1. orthorhombic MgZnO2 (space group Pmc2_1), copper at the zinc position, an ordered alloy, in the growth that favours it most, with chemical potentials relative to the elements of 0 eV for Cu and -1.71 eV for Zn: r2SCAN with HSE06 band edges (remark: the host itself is unstable; the chemical potentials are unsure; not checked against measurements) formation energy with Fermi level at valence band top (charge +1) -0.32 eV, formation energy with Fermi level at valence band top (charge 0) 0.89 eV, formation energy with Fermi level at valence band top (charge -1) 4.13 eV, formation energy with Fermi level in mid gap 0.89 eV
2. α-quartz silica (space group P3_221), sodium in an interstitial position complexed with tin at the silicon position, in its lowest form at each charge: hybrid DFT (HSE06) (remark: the supercell may bias an open shell's anisotropy; depends on the cell's size; not checked against measurements) change in formation energy at a hydrostatic volume change of -1.5% (charge 0) 131 meV, change in formation energy at a hydrostatic volume change of +1.5% (charge 0) -124 meV, change in formation energy at -2% biaxial strain in the (001) plane (charge 0) 294 meV, change in formation energy at +2% biaxial strain in the (001) plane (charge 0) -261 meV, change in formation energy at -1% strain under uniaxial stress along [100] in the most favourable orientation (charge 0) 38 meV, change in formation energy at +1% strain under uniaxial stress along [100] in the most favourable orientation (charge 0) -111 meV
3. the reaction CH2CHCH2* + O* → CH2CHCH* + OH* on Rh(100): harmonic transition-state theory on optB88-vdW//rev-vdW-DF2 (remark: the same calculation in rev-vdW-DF2 missed its lab check on barriers) log10 of the forward rate constant in s⁻¹ (200 °C, per site at unit coverages) 1.8, log10 of the forward rate constant in s⁻¹ (300 °C, per site at unit coverages) 3.5, log10 of the forward rate constant in s⁻¹ (400 °C, per site at unit coverages) 4.8, log10 of the backward rate constant in s⁻¹ (300 °C, per site at unit coverages) 3.2
4. Si_3≡C• defect near the interface of SiO2 on the polar faces of 4H-SiC, 0.8 Å into the 4H-SiC from interface 2, the C face, (000-1), of 4H-SiC against SiO2, total charge 0, reaction: C• + H2S → C-SH + H: HISS (remark: one path at one site in one model; the bonds that change differ from those named; not checked against measurements) forward barrier 2.34 eV
5. amorphous In-Ga-Zn-O (In:Ga:Zn = 2:1:2), O atom (neighbours Ga at 1.91 Å (which has 5 O), Zn at 1.93 Å (4 O), Zn at 1.97 Å (5 O)), defect-free, quenched sample 6, 1 eV broadening, energy scale calibrated to ZnO's measured peak: LAK with a full core hole on r2SCAN geometries (remark: not checked against measurements; a learned potential made the glass) peak cross-section of the O K-edge absorption (1st of 2 peaks) 1.01 Mb, peak cross-section of the O K-edge absorption (2nd of 2 peaks) 0.52 Mb
6. InAs (F-43m) with Al on 1.56% of the In sites (2.8×10²⁰ cm⁻³), periodic array of neutral dopants, at the undoped r2SCAN+rVV10 lattice, no spin-orbit coupling: DFT (r2SCAN) (remark: not checked against measurements) dopant scattering potential for electrons (rms matrix element times cell volume, between states 0.45 Å⁻¹ apart and 1.25 eV from the band edge) 28 eV Å³
7. orthorhombic titanium disilicide (TiSi2) (space group Fddd), suspended (001)-oriented film, 2.98 nm in thickness,, with a the shortest axis and c the longest, 14 atomic layers, with 5.1 H atoms/nm² adsorbed in an ordered layer on the top face: PBEsol on rescaled r2SCAN geometries density of states at the Fermi level (per atom of the conductor) 0.413 states/(eV atom)
8. In2O3 with an amorphous structure, O atom (bonded to 4 In; 2.63 Å from the defect) at interstitial H (charge -1; as a hydroxyl; nearest metals In at 2.5 Å, In at 2.6 Å, In at 2.8 Å, In at 2.9 Å and In at 3.3 Å): LAK on r2SCAN geometries (remark: such values missed their lab check; a learned potential made the glass; it may ionize in a larger cell; metals trap two of the electrons, and in HSE06 such forms are almost never as stable as charge +1) quadrupole coupling C_Q of ¹⁷O 3.87 MHz
9. near-interfacial O_i defect in a SiO2/Si3N4 stack, 1.4 Å into the amorphous Si3N4 from interface 2, bonded to 2 Si at charge +2, bonded to 2 Si at charge -2: hybrid DFT (HSE06) (remark: one site in one model; its depth differs with its charge; this method missed its lab check) isotropic N-14 hyperfine coupling of the atom with the most spin (charge state -1) 35.6 MHz
10. amorphous In-Ga-Zn oxide (In:Ga:Zn = 1:3:2), H atom (of a hydroxyl; nearest O at 0.971 and 2.59 Å; its O has Zn at 2.04 Å (which has 4 O), Ga at 2.13 Å (6 O), In at 2.47 Å (5 O)) at interstitial H (charge -1; as a hydroxyl; nearest metals Zn at 2.4 Å, Ga at 2.4 Å, In at 2.7 Å, Zn at 2.8 Å and Zn at 2.8 Å): DFT (r2SCAN) (remark: such values missed their lab check, which had only other elements; a learned potential made the glass; metals trap two of the electrons, and in HSE06 such forms are almost never as stable as charge +1) quadrupole coupling C_Q of ²H 0.290 MHz, field-gradient asymmetry η 0.04
11. initially bare Pd(111), after adsorbing 1.3 F per nm², 0.79 nm² cell: r2SCAN+rVV10 (remark: its electronic state is in doubt; r2SCAN+rVV10's magnetism here may be an artefact) mean Bader charge (added F bonded to 3 Pd, in an fcc hollow) -0.64 e, mean F-Pd bond length (added F bonded to 3 Pd, in an fcc hollow) 2.235 Å
12. gaseous PMe2(tBu), name: (tert-butyl)dimethylphosphine: B2GP-PLYP-D3(BJ)//ωB97X-D3(BJ) (remark: not checked against measurements) adiabatic ionization energy 7.42 eV
13. the reaction HCOOH* → COOH* + H* on Mo(321) precovered with 1.2 PhEt per nm², 1.67 nm² cell, PhEt: ethylbenzene: r2SCAN+rVV10//rev-vdW-DF2 (remark: the same calculation in rev-vdW-DF2 missed its lab check on clean surfaces' barriers; the clean surface's cell may differ in width) energy of the transition state less that on the clean surface, both relative to the gas 0.01 eV
14. alpha-aluminum oxide (space group R-3c), hafnium at the aluminum position complexed with germanium at the aluminum position, in its lowest form at each charge: hybrid DFT (HSE06) (remark: not checked against measurements) lowest principal value of the elastic dipole (positive if it expands the crystal) (charge -2, Fermi level at the valence band top) 17.8 eV, middle principal value of the elastic dipole (positive if it expands the crystal) (charge -2, Fermi level at the valence band top) 61.6 eV, highest principal value of the elastic dipole (positive if it expands the crystal) (charge -2, Fermi level at the valence band top) 61.6 eV
15. clean (-111) face of ZrO2 in the monoclinic phase, Si atom (in C2H6ClSi; bonded to 2 C and Cl, and to O of the surface) of reacted SiMe2Cl2 (split into C2H6ClSi (on O and Zr) and Cl (on Zr)), coverage 0.75 per nm²: PBEsol ΔSCF on r2SCAN+rVV10 geometries (remark: not checked against measurements; other products may be lower) core-level Si 2p3/2 binding-energy shift (relative to Si bonded to 2 C and 2 Cl in gaseous SiMe2Cl2) -1.09 eV
16. amorphous indium gallium oxide with an atomic In:Ga ratio of 2:1, H atom (of a hydroxyl; nearest O at 1.003 and 1.64 Å; its O has Ga at 1.89 Å (which has 4 O), In at 2.33 Å (6 O), In at 2.35 Å (6 O)) at interstitial H (charge +1; as a hydroxyl; nearest metals Ga at 2.3 Å, In at 2.4 Å, Ga at 2.6 Å, In at 3.0 Å and In at 3.4 Å): HSE06 on r2SCAN geometries (remark: such values missed their lab check, which had only other elements; a learned potential made the glass) quadrupole coupling C_Q of ²H 0.190 MHz, field-gradient asymmetry η 0.16
17. hydroxylated m-HfO2 (-111) bearing 2.3 on-top and 2.3 bridge-bonded OH/nm², after replacement of OH by Cl at 4.6/nm², one impact of a neutral 25 eV Ar atom, incident along the normal, aimed at a point 0.1 Å from the highest Hf atom, on a line that passes 1.97 Å from Cl 1.2 Å above the top and 0.10 Å from Hf 0.3 Å below the top, slab at 0 K, depths below the host's highest atom, negative above it: r2SCAN molecular dynamics (remark: the total energy wasn't well conserved; one trajectory, not a mean) gain in potential energy (at 1.2 fs) -0.01 eV, gain in potential energy (at 7.1 fs) 0.09 eV, gain in potential energy (at 13 fs) 0.72 eV, gain in potential energy (at 19 fs) 2.50 eV, gain in potential energy (at 25.2 fs) 5.86 eV, gain in potential energy (at 33.4 fs) 18.43 eV
18. GaSe-supported HfSSe layer (Se-Hf-S bottom to top) in AbbA BaC registry, sites lettered from the bottom, anions in capitals, strained to a common lattice: DFT (LDA) (remark: not checked against measurements) calculated band gap 0.61 eV
19. bare Au(111), gain peak (mostly the antisymmetric deformation of CH3 bonded to Si) in the infrared difference spectrum (after less before, reacting groups only, field normal to the surface, 20 cm-1 line width) of the step SiMe3(NMe2) → SiMe3* + NMe2*, 1.2 nm² cell: r2SCAN+rVV10 (remark: not checked against measurements; the real surface's full reconstruction is left out; the product may have lower forms) infrared intensity gained (per cell, as that of one line of the same height) 2.3 km/mol
20. Me-amd* + O* → CH3NC(CH3)NCH2* + OH* on Co(0001), Me-amd: N,N'-dimethylacetamidinate: rev-vdW-DF2 C-H distance in the transition state (breaking bond) 1.45 Å, H-O distance in the transition state (forming bond) 1.20 Å, magnitude of the transition state's imaginary frequency (rigid slab) 1283 cm-1, net Bader charge on the adsorbate in the transition state -1.34 e, zero-point correction to the forward barrier -0.16 eV
21. hexagonal vanadium nitride (VN) (space group P-6m2), rhodium diffusion via vacancies, on V's site, paired with a vacancy of V: DFT (r2SCAN) Bader charge of Rh (in the lowest state) 0.56 e, magnetic moment of Rh (in the lowest state) 0 μB, relaxation volume (in the lowest state) 1.4 Å³, shortest Rh-N distance (in the lowest state) 2.02 Å
22. 2H-WS2 (space group P63/mmc), N on S's site, 2H polytype, at the measured lattice, charge -1, C3v symmetry, local vibrational mode: the highest of 3: DFT (r2SCAN) share of the mode's kinetic energy (on the defect's N) 0.90, angle of the motion from the c axis (for the defect's N) 2 degrees
23. aqueous conversion of [Ge(C4H4O5)(OH)3]⁻ (trigonal bipyramidal, singlet, ligand bound by 1 alcohol O and 1 carboxyl O, protonated at carboxyl O) to [Ge(C4H3O5)(OH)2]⁻ (square pyramidal, singlet, ligand bound by 1 alcohol O and 2 carboxyl O), balanced by liquid water; ligand, in any protonation state: L-malate: r2SCAN-D4/SMD//B3LYP-D4 with no outer waters (remark: not checked against measurements) standard Gibbs energy change at 25 °C 18.2 kJ/mol
24. adsorbed C2H2 on Co/Si-terminated CoSi2(110): rev-vdW-DF2 (remark: this method missed its lab check) adsorption energy (negative if bound) -2.65 eV, formation energy (against CH4(g) and H2(g)) 1.85 eV